DFT results

monoclinic HfO2, carbon–copper defect pair (C_O–Cu_i), charge 0, spin 1/2, on the O site with 4 Hf at a mean 2.20 Å, about C1 symmetry, nucleus: Cu with 1 C at 1.87 Å, 2 O at 1.91 to 1.98 Å and 3 Hf at 2.59 to 2.72 Å, part of the defect, 1.87 Å from the atom with the most spin / PBEsol on HSE06 geometries (remark: transition-metal guests' couplings missed their lab check; the orbital term is left out, and may be large) / ⁶³Cu anisotropic hyperfine constant b (A∥ = a + 2b) -48.4 MHz